Simulation summary

We ran HSE on substitutional osmium on the aluminum site in α-alumina [No. 167] (charge -2, spin 1/2, about C1 symmetry, nucleus: O with 4 Al at 1.79 to 2.08 Å, 4.34 Å from the atom with the most spin) (remark: this charge is never the stable one) and found that its isotropic ¹⁷O hyperfine coupling a is -7.51 MHz, its axial ¹⁷O hyperfine coupling b (A∥ = a + 2b) is -0.51 MHz, its quadrupole coupling eQVzz/h of ¹⁷O is -2.28 MHz, its field-gradient asymmetry η is 0.86, its net spin on the atom (in its Voronoi cell) is 0.004 electrons and its net s spin on the atom (in its PAW sphere) is 0.001 electrons.